{"formula": "Ir(acac)3(ads) → Ir(CH3C(O)CC(CH3)O)(acac)2(ads) + H(ads) on Si-precovered Ir(211) (2.2 Si/nm²)", "case": "1.82 nm² cell, acac: acetylacetonate", "xc": "optB88-vdW//rev-vdW-DF2", "remark": "the same calculation in rev-vdW-DF2 missed its lab check on clean surfaces' barriers; the barrier may be far too high, as the path may not begin at the reactant's lowest pose", "barrier height from the adsorbed reactant to the transition state [eV]": 1.02, "transition-state energy relative to the gas-phase reactant [eV]": -1.93}
{"formula": "amorphous InGaZnO4 cooled from the melt at 3 K/ps", "case": "O atom (bonded to 1 In, 1 Ga and 1 Zn; 2.58 Å from the defect) at interstitial H (charge -1; as H on metal; nearest metals Ga at 1.8 Å, In at 1.9 Å, Ga at 2.6 Å, In at 2.8 Å and Zn at 3.5 Å)", "xc": "r2SCAN", "remark": "not checked against measurements; a learned potential made the glass; usually not the lowest form at this charge; includes a lasting rearrangement of the glass; without the cell's charged background, about 0.2 eV higher per unit of positive charge; with the core hole its sign may differ", "initial-state O 1s core-level shift (CLS) from the mean O binding energy in the defect-free film [eV]": -0.29, "defect-induced initial-state shift in the O 1s binding energy of the same atom [eV]": 0.01}
{"formula": "ZrHfO4", "sg": "Pc, monoclinic", "case": "Ag replacing Hf, polar orthorhombic phase, Hf and Zr in alternate (001) planes, charge 0, spin 1/2, about C1 symmetry, nucleus: Zr with 7 O at 2.09 to 2.26 Å, 2.09 Å from the atom with the most spin", "xc": "DD-PBE0 on HSE06 geometries", "Voronoi spin population of the atom [electrons]": -0.005}
{"formula": "monoclinic ZrO2", "sg": "P21/c", "case": "Cr on Zr's site, charge 0, spin 1, about C1 symmetry, nucleus: O with 1 Cr at 1.88 Å and 2 Zr at 2.08 Å, 1.88 Å from the atom with the most spin", "xc": "HSE06", "¹⁷O principal hyperfine coupling constant (smallest in magnitude) [MHz]": -1.11, "intermediate-magnitude principal value of the ¹⁷O hyperfine tensor [MHz]": -4.52, "¹⁷O HFC principal value Aii (greatest in magnitude) [MHz]": 9.42, "A_iso^core(¹⁷O) [MHz]": 0.37}
{"formula": "cluster of 3 rhenium atoms on the otherwise adsorbate-free (110) face of rutile TiO2", "case": "most stable configuration found, no reaction with the surface", "xc": "PBEsol", "remark": "the same calculation in r2SCAN+rVV10 missed its lab check; rests on an intact structure that is metastable against reacting with the surface; depends on the slab's thickness", "−E_form per atom of the adsorbed cluster, relative to isolated adatoms (positive = stable) [eV]": 1.92, "binding energy of one atom to the rest of the adsorbed cluster, relative to an isolated adatom (positive if bound) [eV]": 2.67}
{"formula": "alpha-quartz SiO2", "sg": "P3221, trigonal", "case": "Ir replacing Si, charge -2, spin 1/2, about C1 symmetry, nucleus: Si with 4 O at 1.58 to 1.65 Å, 2.96 Å from the atom with the most spin", "xc": "r2SCAN on HSE06 geometries", "remark": "the isotropic part lacks core polarization", "isotropic ²⁹Si hyperfine parameter A_iso [MHz]": -9.97, "A_dip(²⁹Si) (A∥ = A_iso + 2A_dip) [MHz]": -1.56}
{"formula": "AlN", "case": "Zr replacing Al next to Y replacing Al, charge -1, spin 1, about Cs symmetry, nucleus: Zr with 5 N at 2.10 to 2.79 Å, part of the defect and with the most spin", "xc": "DD-PBE0 on HSE06 geometries", "remark": "hardly checked against measurements for such a metal; sensitive to the k-mesh; much of the isotropic part may be the PAW potential's error; the isotropic part is numerically unsure by about 3 MHz; the orbital term is left out, and may be large; the isotropic part lacks core polarization", "a_iso(⁹¹Zr) [MHz]": 15.1}
{"formula": "reconstructed bare monoclinic HfO2(001) with 2.8 nm⁻² of O sites then each taken by 2 Cl", "case": "recoil ejection of HfCl2 from the surface, collective kick of the HfCl2 unit (shared ligands in) along the surface normal, outward, 3 Hf–O and 2 Cl–Hf bonds to the surface, Hf at −2.27 Å relative to the highest atom, 1.06 nm² cell, 0 K", "xc": "r2SCAN", "mean Hf-O bond length between it and the substrate before the kick [angstrom]": 2.00, "mean Cl-Hf bond length between it and the substrate before the kick [angstrom]": 3.00, "average intra-group Hf-Cl bond length before the kick [angstrom]": 2.46, "net Bader charge on the group before the kick [e]": 1.16, "initial Bader charge of the Hf recoil atom [e]": 2.50, "mean Bader charge on the bonded Hf neighbors before the kick [e]": 2.58}